DFT results

[GGA-PBEsol] Nb2MoB6 (space group R-3m): aggregate compressional wave velocity VP = 8.910 km s⁻¹, transverse sound velocity vt of the polycrystalline aggregate = 5.251 km s⁻¹, θD from elastic constants = 834.4 K
[GGA-PBEsol] ZnSiN2 (space group R-3m), +0.8% biaxial strain in the (0001) plane: aggregate compressional wave velocity VP = 8.301 km s⁻¹, transverse sound velocity vt of the polycrystalline aggregate = 4.576 km s⁻¹, θD from elastic constants = 740.0 K
[PET-OMAD-S (machine-learned potential)] Li2MoO4 (space group Fd-3m): aggregate compressional wave velocity VP = 5.966 km s⁻¹, transverse sound velocity vt of the polycrystalline aggregate = 3.364 km s⁻¹, θD from elastic constants = 507.9 K
[GGA-PBEsol] 2H-SiC, +0.8% biaxial strain in the (11-20) plane: aggregate compressional wave velocity VP = 11.96 km s⁻¹, transverse sound velocity vt of the polycrystalline aggregate = 7.579 km s⁻¹, θD from elastic constants = 1134 K; vs experimental value: unstrained SiC (3C, F-43m): Debye temperature 1200 K (quoted as acoustic-phonon Debye temperature, approximate); unstrained SiC (phase not stated): longitudinal speed of sound 12.5 km/s (macroscopically isotropic), transverse speed of sound 7640 m/s (ceramic, density 3.1 g/cm3, acoustic microscopy pulse echo)